Computed values

compound & space group & case & functional & remark & metastable (2−/3−) triple acceptor level above the valence band [eV] \\
\hline
α-Al2O3 & R-3c & Ga on Al's site next to Mg on Al's site & r²SCAN & some electrons of Ga_Al–Mg_Al(-3) may be the host's own & 6.80 \\